Calculated properties

| compound | case | method | remark | result |
|---|---|---|---|---|
| gaseous AlH(CF3) | name: hydrido(trifluoromethyl)aluminium | G0W0@ωB97X-D3(BJ)//ωB97X-D3(BJ) | not checked against measurements | BE of occupied level 13 (levels counted from the highest, degeneracies grouped) 40.0 eV |
| gaseous Ru(MeCp) | name: (methylcyclopentadienyl)ruthenium | G0W0@ωB97X-D3(BJ)//ωB97X-D3(BJ) | not checked against measurements | BE of occupied level 13 (levels counted from the highest, degeneracies grouped) 13.8 eV; BE of occupied level 14 (levels counted from the highest, degeneracies grouped) 14.4 eV; BE of occupied level 15 (levels counted from the highest, degeneracies grouped) 14.5 eV; BE of occupied level 16 (levels counted from the highest, degeneracies grouped) 16.5 eV; BE of occupied level 17 (levels counted from the highest, degeneracies grouped) 17.4 eV; BE of occupied level 18 (levels counted from the highest, degeneracies grouped) 17.8 eV |